According to RPBE, the (30$\bar{3}$2) twin boundary in WC-type TaN (remark: not checked against measurements; a lower structure may exist) has a γ$_{GB}$ of 2.081 J/m2.
At the GGA-PBEsol level, the Σ43 (335)[1-10] symmetric tilt grain boundary in diamond-cubic Ge (remark: not checked against measurements; may depend on the cell's size) shows a γ$_{GB}$ of 0.285 J/m2.
According to RPBE, the Σ = 13 (510)[001] symmetrical tilt boundary in CsCl-type RhAl (remark: not checked against measurements) has a γ$_{GB}$ of 1.149 J/m2.
At the GGA-PBEsol level, the Σ31 (651)[-111] symmetric tilt grain boundary in fcc Ir (remark: the same calculation in r2SCAN missed its lab check) shows a γ$_{GB}$ of 1.925 J/m2.
According to RPBE, the Σ9 (221)[1-10] symmetric tilt grain boundary in rock-salt ZrN (remark: not checked against measurements) has a γ$_{GB}$ of 1.965 J/m2.
According to HSE06, the (102)[010] STGB in rutile SnO$_{2}$ (remark: not checked against measurements) has a γ$_{GB}$ of 1.505 J/m2.
At the RPBE level, the Σ3 (112)[1-10] symmetric tilt grain boundary in fcc Ag (remark: the same calculation in r2SCAN missed its lab check; a lower structure may exist; may depend on the cell's size) shows a γ$_{GB}$ of 0.291 J/m2.
At the GGA-PBEsol level, the asymmetric 88° grain boundary (-3 -4 1)/(1 2 -1) in FeB-type TiSi (remark: not checked against measurements) shows a γ$_{GB}$ of 1.32 J/m2.
According to RPBE, the Σ67 (337)[1-10] symmetric tilt grain boundary in fcc Au (remark: the same calculation in r2SCAN missed its lab check; a lower structure may exist; may depend on the cell's size) has a γ$_{GB}$ of 0.226 J/m2.
At the r²SCAN level, the (031) twin in C54-TiSi$_{2}$ (with a the shortest axis and c the longest) (remark: not checked against measurements) shows a γ$_{GB}$ of 0.749 J/m2 and an excess volume per area, ΔV/A of 0.03 Å.
According to GGA-PBEsol, the Σ77 (8-23)[11-2] symmetric tilt grain boundary in bcc W (remark: the same calculation in r2SCAN missed its lab check) has a γ$_{GB}$ of 2.719 J/m2.
According to RPBE, the Σ57 (445)[1-10] symmetric tilt grain boundary in CsCl-type NiAl (remark: not checked against measurements) has a γ$_{GB}$ of 0.900 J/m2.
At the GGA-PBEsol level, the Σ9 (111)/(-1-15)[1-10] asymmetric tilt grain boundary in bcc Nb (remark: the same calculation in r2SCAN missed its lab check; may depend on the cell's size) shows a γ$_{GB}$ of 1.389 J/m2.
According to RPBE, the Σ3 (112)[1-10] symmetric tilt grain boundary in L12 Al3Sc (remark: not checked against measurements) has a γ$_{GB}$ of 0.765 J/m2.
According to RPBE, the asymmetrical [110] tilt boundary ($\bar{1}$ 1 0)∥(0 0 $\bar{1}$) (90.0° misorientation) in RuAl with the CsCl structure (remark: not checked against measurements) has a γ$_{GB}$ of 1.41 J/m2.
At the GGA-PBEsol level, the Σ67 (337)[1-10] symmetric tilt grain boundary in fluorite NiSi2 (remark: not checked against measurements; a lower structure may exist; may depend on the cell's size) shows a γ$_{GB}$ of 0.746 J/m2.
According to RPBE, the Σ17 (530)[001] symmetric tilt grain boundary in rock-salt TiN (remark: not checked against measurements) has a γ$_{GB}$ of 1.817 J/m2.
According to GGA-PBEsol, the Σ3 (55-7)/(-1-13)[1-10] asymmetric tilt grain boundary in fcc Cu (remark: the same calculation in r2SCAN missed its lab check; may depend on the cell's size) has a γ$_{GB}$ of 0.676 J/m2.
According to GGA-PBEsol, the (102)[010] symmetrical tilt grain boundary in C11b WSi$_{2}$ (remark: not checked against measurements; a lower structure may exist) has a γ$_{GB}$ of 2.029 J/m2.
At the GGA-PBEsol level, the asymmetric 45.0° grain boundary (4 -4 1)/(-1 -14 10) (Σ99) in fcc Rh (remark: not checked against measurements) shows a γ$_{GB}$ of 1.84 J/m2.
At the GGA-PBEsol level, (10$\bar{1}$1)[1$\bar{2}$10] symmetric tilt grain boundary in hcp Ru (remark: the same calculation in r2SCAN missed its lab check) shows a γ$_{GB}$ of 0.620 J/m2.
According to RPBE, the Σ67 (337)[1-10] symmetric tilt grain boundary in rock-salt TiC (remark: not checked against measurements) has a γ$_{GB}$ of 1.818 J/m2.
According to GGA-PBEsol, the asymmetric 48.2° grain boundary (5 -7 1)/(-1 -1 1) (Σ15) in L12 Ni3Si (remark: not checked against measurements) has a γ$_{GB}$ of 1.4 J/m2.
According to RPBE, the (0001) twin boundary in WC-type MoP (remark: not checked against measurements; sensitive to the k-points) has a γ$_{GB}$ of 0.145 J/m2.